{"formula": "adsorbate-free Ru(0001) against model SiOCH (methylated a-SiO2, 2.8 Si-bound CH3 and 1.4 OH per square nanometre)", "case": "initial uptake of bis(ethylcyclopentadienyl)ruthenium after the inhibitor benzaldehyde (100 Pa; a layer with a one-molecule gap in each cell wherever it stays), partial pressure of the precursor: 10 Pa", "xc": "transition-state theory on rev-vdW-DF2//r2SCAN+rVV10 (no better than guessing on published processes)", "remark": "this method missed its lab check on sticking probabilities; first steps on ideal surfaces, not a film's selectivity; one patch of a glass that a learned potential made; the limits are for a further step that takes 1 s or no time; the slab may have a lower form; this approach missed its lab check on selectivity; uptake on Ru(0001) may be too high; uptake on SiOCH is rough", "lower bound on log10 of the ratio of uptake rates, Ru(0001) to SiOCH, at 150 °C": 19.0, "upper limit of the log10 uptake-rate ratio Ru(0001)/SiOCH at 150 °C": 21.9}